- PdNiSi2 (P21/m): DFT (r2SCAN) mean distance from Pd to its 10 nearest neighbours 2.619 Å
- Ag3 Ca4 Pd1 Zn2 (C2): DFT (r2SCAN) mean distance from Pd to its 10 nearest neighbours 2.967 Å, mean distance from Ag to its 10 nearest neighbours 3.012 Å
- PdPtSi2 (Pmn21): DFT (r2SCAN) mean distance from Pd to its 10 nearest neighbours 2.671 Å